Within r²SCAN, indium monoiodide (InI) in Pm-3m, no. 221 is found to have a bulk modulus B0 of 20 GPa.
ordered AlTe0.5Se0.5 in P-6m2, no. 187 was studied in LDA, where its wavenumber of the lowest-lying optical phonon at the Brillouin zone centre (negative if imaginary) equals 14.71 cm^-1.